## regular O atom near the interface of amorphous Al2O3 on ZnO(11-20), 3.5 Å into the amorphous Al2O3 from interface 2, total charge +1, reaction: O-H → H on another O, sought towards the channel's middle
r²SCAN results
remark: one path at one site in one model; the bonds that change differ from those named; not checked against measurements
activation barrier in the forward direction: 0.29 eV
reverse reaction barrier: 0.86 eV
ΔE = E$_{final}$ − E$_{initial}$: -0.57 eV

## orthorhombic NiSi (Pnma), vacant silicon site
PBEsol + transition-state theory with r2SCAN vibrations results
remark: the same calculation in r2SCAN missed its lab check on diffusion in compounds
log10 D$_{d}$ ∥ c (defect diffusivity in cm²/s, T = 300 °C): -15.0

## gaseous TaH2F⁺, doublet, cation of: fluorodihydridotantalum
ωB97X-D3(BJ) results
ZPVE: 0.406 eV

## the reaction CH3CH(CH3)NCHCHO* + O* → CH3CH(CH3)NCHCO* + OH* on Ni(111)
rev-vdW-DF2 results
remark: this method missed its lab check
E$_{TS}$ − E$_{IS}$, with the reactants adsorbed separately as the initial state: 1.16 eV

## monoclinic CuHf$_{4}$Si$_{4}$ (C2/m), r²SCAN geometry, b < c < a setting
r2SCAN with spin–orbit coupling results
⟨v$_{F}$⟩: 4.66 ×10⁵ m/s

## TiCl$_{4}$ on hydroxylated m-ZrO$_{2}$($\bar{1}$11) (2.3 terminal OH, 2.3 bridging OH, 2.3 H$_{2}$O per nm²), coverage 0.75 × 10¹⁴ cm⁻², molecular state
HSE06-D3//r2SCAN+rVV10 results
remark: not checked against measurements; partly dissociated, with a bond stretched by over 18%; a bond of the surface opens
binding energy to the surface (negative if bound): -2.74 eV

## amorphous 2:1:3 indium-gallium-zinc oxide, O atom (neighbours Zn at 1.99 Å (which has 4 O), Zn at 2.01 Å (4 O), In at 2.13 Å (6 O), In at 2.24 Å (5 O); 3.48 Å from the defect) at an O vacancy holding one H (charge 0; as H on metal; the missing O was bonded to 2 In, 1 Ga and 1 Zn; nearest metals In at 1.7 Å, In at 1.8 Å, Ga at 2.5 Å, Zn at 2.6 Å and Zn at 3.2 Å)
r²SCAN results
remark: not checked against measurements; a learned potential made the glass; this form is never the stable one in HSE06
A$_{iso}$(¹⁷O): -26.4 MHz
smallest-magnitude principal component of the oxygen-17 hyperfine interaction: -16.8 MHz
principal value of A(¹⁷O) with the second-largest magnitude: -16.9 MHz
¹⁷O HFC tensor principal value of greatest magnitude: -45.4 MHz

## initially uncovered monoclinic-phase HfO$_{2}$ ($\bar{1}$11) facet following adsorption of 6.9 HCl per square nanometre, removal of one surface atom as H2O(g), 1.31 nm² supercell
RPBE//r2SCAN+rVV10 results
remark: not checked against measurements; a rebuilt layer, which a real surface needn't reach; an upper bound
removal energy at the easiest site found, with any ligands taken from the surface: 0.70 eV

## first transition state in the aqueous cleavage of the P-O bond of PO(OH)2-OSi(OH)3 (a cluster model of phosphosilicate glass) by F⁻, 3 further explicit waters, etchant at 1 mol/L, associative path; at this point: P-F forms and H transfer
ωB97M-V/SMD//B3LYP-D4 results
P–O(leaving group) Wiberg bond index: 0.65
IAO partial charge of the central P: 2.23 e
IAO partial charge of the leaving oxygen atom: -1.01 e
Wiberg bond order (WBO) of the forming phosphorus–fluorine bond: 0.24

## ZnO (wurtzite), Hf content 4.17% of cation sites, compensating cation vacancies 4.17% of cation sites, cell and ions relaxed to zero stress, single Zn$_{44}$Hf$_{2}$O$_{48}$ SQS cell
HSE06 results
remark: this method missed its lab check
calculated E$_{gap}$ (counting any defect levels): 2.22 eV

## gaseous c-C5HF7, name: 1,3,3,4,4,5,5-heptafluorocyclopentene
binary-encounter-Bethe (BEB) theory on Hartree-Fock orbitals with an ωB97M-V threshold results
remark: not checked against measurements
ionization rate constant K$_{iz}$ for Maxwellian electrons at T$_{e}$ = 2 eV: 4.5e-17 m³/s
ionization rate constant K$_{iz}$ for Maxwellian electrons at T$_{e}$ = 3 eV: 5.5e-16 m³/s
ionization rate constant K$_{iz}$ for Maxwellian electrons at T$_{e}$ = 5 eV: 5.7e-15 m³/s
ionization rate constant K$_{iz}$ for Maxwellian electrons at T$_{e}$ = 10 eV: 4.8e-14 m³/s

## gaseous SiHCl2Br⁺, doublet, cation of: bromodichlorosilane
ωB97X-D3(BJ) results
stockholder (Hirshfeld) charge on Si: 0.45 e
stockholder (Hirshfeld) charge on H: 0.01 e
minimum Hirshfeld charge on a single Cl atom: 0.05 e
highest q$_{Hirshfeld}$ among the Cl atoms: 0.13 e
stockholder (Hirshfeld) charge on Br: 0.35 e
Hirshfeld N$_{α}$ − N$_{β}$ for the Si atom: 0.01

## amorphous InGaZnO4 (cooled at 270 K/ps), Ga atom (bonded to 4 O; 3.28 Å from the defect) at an O vacancy holding one H (charge -1; as H on metal; the missing O was bonded to 1 In, 1 Ga and 2 Zn; nearest metals Ga at 1.9 Å, Zn at 2.4 Å, Zn at 2.5 Å, In at 2.9 Å and Ga at 3.4 Å)
HSE06 on r2SCAN geometries results
remark: such values missed their lab check; a learned potential made the glass; it may ionize in a larger cell; metals trap two of the electrons, and in HSE06 such forms are almost never as stable as charge +1
⁷¹Ga NMR quadrupolar coupling parameter C_Q: -9.5 MHz

## thermal ALD of Al3Ta on Al-terminated Al3Ta(110) from Ta(CH3)3Cl2, then AlH3(N(CH3)3), doses: 10 Pa for 2 s then 100 Pa for 10 s, with 5 s purges
a mean-field microkinetic model on r2SCAN+rVV10//rev-vdW-DF2 (worse than guessing on published processes) results
remark: this model missed its lab check; growth from the precursor alone may be false; the model has no sink for the precursor's carbon, so any that stays limits growth; some by-products' volatility is assumed; saturation is unsure, as dense layers rebuild the surface; the cycles deposit an excess of the co-reactant's metal, off the film's composition; the amount may depend on the film's assumed reach; the co-reactant alone keeps depositing its own metal
net Al gain per ALD cycle at a substrate temperature of 400 °C: 380000 atoms/nm²
net Ta gain per ALD cycle at a substrate temperature of 400 °C: 8.1 atoms/nm²

## β-Si3N4 (P63/m), Mg on Si's site
DD-RSH-CAM results
full width at half maximum of the emission band at room temperature for electron capture at charge -1: 0.75 eV

## the gas-phase reaction Ga(MeCp) → Ga + MeCp
ωB97M-V//PBE0-D3(BJ) results
remark: not checked against measurements
bond dissociation enthalpy, ΔH_298: 337.7 kJ/mol
reaction free energy at 298 K and 1 bar: 296 kJ/mol
reaction free energy at 500 K and 1 bar: 268 kJ/mol
reaction free energy at 700 K and 1 bar: 239 kJ/mol

## amorphous 5:1:3 indium-gallium-zinc oxide, In atom (bonded to 5 O; 3.14 Å from the defect) at interstitial H (charge -1; as a hydroxyl; nearest metals Zn at 2.6 Å, In at 2.8 Å, In at 2.9 Å, In at 3.1 Å and In at 3.1 Å)
LAK on r2SCAN geometries results
remark: such values missed their lab check, which had only other elements; a learned potential made the glass; metals trap two of the electrons, and in HSE06 such forms are almost never as stable as charge +1; includes a lasting rearrangement of the glass
¹¹⁵In nuclear quadrupole coupling constant (C_Q): -183 MHz

## H at the Rh/SiO$_{2}$ coincidence phase boundary, (111) plane of Rh against the O-terminated (0001) plane of α-quartz SiO$_{2}$, one solute atom per 0.81 nm², with SiO$_{2}$ strained -1.5% and -1.5% to fit a 13:4 surface-cell match at 13.9° rotation
PBEsol results
remark: the same calculation in r2SCAN missed its lab check; an idealized interface, with no sites tried inside the SiO2; the fracture surfaces are metastable; the bare oxygen-rich face may have a lower form
effect of solute on work of separation, per solute atom, Rice-Wang (positive = cohesion-enhancing, negative = embrittling), Rh-side fracture surface carrying the solute: 0.26 eV

## hexagonal Ru (P6$_{3}$/mmc), free-standing 1.51 nm diameter [2-1-10] nanowire, periodic cell of 36 atoms, current parallel to the wire, at 300 K
RPBE on rescaled r2SCAN geometries results
remark: not checked against measurements; functionals differ widely on its moments; its moments gain little, and may vanish with more k-points; the k-mesh may miscount a channel
ballistic conductance G$_{b}$ with E$_{F}$ shifted by -0.2 eV: 32.6 G₀
ballistic conductance G$_{b}$ with E$_{F}$ shifted by -0.1 eV: 35.1 G₀
ballistic conductance G$_{b}$ with E$_{F}$ shifted by +0.1 eV: 30.1 G₀
ballistic conductance G$_{b}$ with E$_{F}$ shifted by +0.2 eV: 28.3 G₀

## gas-phase reaction HfCp2Cl2 + Si(O)(OSiH3)2 → Hf(OSi(OSiH3)2(cyclo[CHCHCHCHCH]))CpCl2, second reactant: a molecular model of a silanone, which is an Si=O; surface modeled: silica
r2SCAN-D4//ωB97X-D3(BJ) results
remark: not checked against measurements
singlet TS enthalpy relative to isolated reactants (T = 298 K): 29.3 kJ/mol

## IrBr$_{3}$ + Br⁻ channel of DEA to gaseous IrBr$_{4}$
ωB97M-V//ωB97X-D3(BJ) results
remark: not checked against measurements; a ground state's spin is unsure
thermodynamic threshold energy at 0 K: -1.56 eV

## CH$_{2}$CCHC(CH$_{2}$)OH surface species on ScSi(010) with Sc and Si in the topmost layer (axis lengths c < a < b)
optB88-vdW//rev-vdW-DF2 results
remark: the same calculation in rev-vdW-DF2 missed its lab check on binding energies
harmonic-oscillator adsorption free energy at 10 Pa, 200 °C: -1.71 eV
harmonic-oscillator adsorption free energy at 10 Pa, 300 °C: -1.42 eV
harmonic-oscillator adsorption free energy at 10 Pa, 400 °C: -1.13 eV

## the reaction Mo(CO)5* → Mo(CO)4* + CO* on Mo(321)
harmonic transition-state theory on optB88-vdW//rev-vdW-DF2 results
remark: the same calculation in rev-vdW-DF2 missed its lab check on barriers; the barrier may be too low, as DFT didn't follow the whole path
log10 of the forward rate coefficient in s⁻¹ at 200 °C: 11.6
log10 of the forward rate coefficient in s⁻¹ at 300 °C: 11.9
log10 of the forward rate coefficient in s⁻¹ at 400 °C: 12.0
common logarithm of the rate constant of the back reaction in s⁻¹ per site, at 300 °C and unit coverages: 2.5

## electron-attachment-induced NH$_{2}$ loss from gas-phase TaF$_{2}$(NH$_{2}$) giving TaF$_{2}$⁻
r2SCAN-D4//ωB97X-D3(BJ) results
remark: not checked against measurements; a ground state's spin is unsure
thermodynamic threshold energy at 0 K: 3.21 eV